Task: estimate the G0W0@r2SCAN result for InGa2N3 [Cmc21].
Answer: calculated excess of the least direct gap over the band gap by G0W0, before the exciton 0.00 eV

Task: estimate the DFT (r2SCAN) result for Mg2ZnN2 [Ibca].
Answer: density 3.97 g/cm³, energy above competing phases 19 meV/atom and cohesive energy 3.55 eV/atom